Calculated properties

HSE06 predicts that a (10-10)-oriented surface of Co3PtNi3 (P6_3/m) (t_film = 11.5 Å) has a theoretical E_gap of 0.00 eV.

LDA gives MgSc2Mn (P4/mmm) a net magnetization of 0.17 μB/atom.

r2SCAN predicts that neutral antisite Mg on the Zn sublattice in SrMg8Zn4 (C2/m) (26 atoms/cell) has a mean outward displacement of first-shell atoms from the defect site of 0.064 Å and a largest displacement magnitude among host-lattice atoms of 0.073 Å.

PBEsol predicts that Cd5HgS3Se3 (Cm) has a theoretical largest eigenvalue gap in the neighborhood of the Fermi level of 0.430 eV and a theoretical energy gap between occupied and unoccupied states of 0.430 eV.

PBEsol predicts that the neutral O vacancy (6-fold site) in MgCuO2 (Cmme) (32 atoms/cell) has a density of states N(E) averaged over approximately EF ± 0.4 eV of 0.263 states/eV per atom.

r2SCAN gives a Sb-for-Te substitution (next to 4 Cd) in MgCd5S4Te2 (P3m1) (1/8 substitution) (remark: doubtful: the moment doesn't fit the electron count, so bands are partly filled on this k-mesh) a total magnetic moment per cell of 0.556 μB and a largest local spin magnetic moment μ_spin of 0.169 μB.

LDA predicts that Cl substituting for O in antiperovskite Ca3SnO (Pm-3m) (1 in 7) (remark: doubtful: it includes the strain energy of another functional's geometry) has a ΔE_sub of 4.15 eV.

Experiment gives TlMnCl3 (phase not stated) an ordered moment of 4.7 μB (for Mn, 77 K). PBEsol gives cubic thallium manganese chloride a largest local spin magnetic moment μ_spin of 4.266 μB.